We ran DFT (PBEsol) on CuZnMg5Ca (Imm2) (remark: doubtful: the cell and its end members may not have kept one structure) and found that its mixing energy relative to CaMg5Cu2 and CaMg5Zn2 in the Immm structure is 3.303 meV/atom.